Simulation summary

When SrVNiAs2 (I-4m2) is calculated with DFT-LDA, the net magnetic moment μ is 0.19 μB per atom.
We ran r2SCAN meta-GGA on Co3Al2 (P4/mmm) and found that its net magnetic moment μ is 0.52 μB per atom.